| formula | space group | system | method | remark | result |
|---|---|---|---|---|---|
| InRh3Mg3 | R-3m | cobalt on the rhodium site (Co_{Rh}), doped with 8.33% cobalt | LDA | - | average DOS within approximately ±0.4 eV of the Fermi level 0.419 states/eV per atom |
| GaPdSc | P-6m2 | neutral scandium antisite on the gallium site (Sc_{Ga}), 36-atom host supercell | PBEsol | - | average DOS within approximately ±0.4 eV of the Fermi level 0.661 states/eV per atom |
| PaP2 | P4/nmm | Y substituting for Pa, 1 in 8 | PBEsol | doubtful | average DOS within approximately ±0.4 eV of the Fermi level 0.602 states/eV per atom |
| AuNi3YB | P-31m | carbon on the boron site (C_{B}), substitution level 1/6 | optB88-vdW | - | average DOS within approximately ±0.4 eV of the Fermi level 0.469 states/eV per atom |
| Pd6Al | R-3 | - | WC | - | average DOS within approximately ±0.4 eV of the Fermi level 1.047 states/eV per atom |
| AuIn3SnSb | Pmm2 | - | OFR2 | - | average DOS within approximately ±0.4 eV of the Fermi level 0.508 states/eV per atom |
| GaMgRu4Fe2 | P4/mmm | - | r2SCAN | - | average DOS within approximately ±0.4 eV of the Fermi level 0.772 states/eV per atom; spin polarization P close to the Fermi level 47.46 %; maximum spin magnetic moment on a single atom 2.955 μB |
| In4PdSr | P2_1/m | - | SOGGA | - | average DOS within approximately ±0.4 eV of the Fermi level 0.403 states/eV per atom |
| Ba2CuO3 | Immm | Br substituting for O (next to 2 Cu), 1 in 15 | PBEsol | - | average DOS within approximately ±0.4 eV of the Fermi level 0.121 states/eV per atom |
| Pt7Sn | Fm-3m | Ir substituting for Pt (next to 12 Pt), 1 in 28 | r2SCAN | - | average DOS within approximately ±0.4 eV of the Fermi level 0.943 states/eV per atom |
| Al4Cu2CoRu | P4mm | cadmium on the aluminum site (Cd_{Al}) (next to 6 Al, 4 Co and 4 Cu), substitution level 1/16 | r2SCAN | - | average DOS within approximately ±0.4 eV of the Fermi level 0.306 states/eV per atom; spin polarization P close to the Fermi level -4.14 %; M_tot per cell 1.735 μB; maximum spin magnetic moment on a single atom 0.670 μB |
| V2Zr3C5 | C2/m | - | optB88-vdW | - | average DOS within approximately ±0.4 eV of the Fermi level 0.427 states/eV per atom |